HSE06 gives a H_i-H_i pair in monoclinic zirconium dioxide (charge -1, spin 1/2, about C1 symmetry, nucleus: Zr with 7 O at 2.04 to 2.31 Å, 4.01 Å from the atom with the most spin) (remark: hardly checked against measurements for such a metal; this charge is never the stable one; the orbital term is left out, and may be large; the isotropic part lacks core polarization) a ⁹¹Zr dipolar hyperfine term T (A∥ = a_iso + 2T) of 0.72 MHz.

r2SCAN on HSE06 geometries gives N on O's site next to a vacancy of O in HfZrO4 in Pc (polar orthorhombic phase, Hf and Zr in alternate (001) planes, charge 0, spin 1/2, on the O site with 1 Hf and 2 Zr at a mean 2.11 Å and the O site with 2 Hf and 2 Zr at a mean 2.19 Å, about C1 symmetry, nucleus: Zr with 5 O at 2.04 to 2.26 Å and 1 N at 2.07 Å, 3.93 Å from the atom with the most spin) (remark: the isotropic part lacks core polarization; in a test radical the isotropic part was over 25% off the all-electron value) a ⁹¹Zr dipolar hyperfine term T (A∥ = a_iso + 2T) of -6.39 MHz.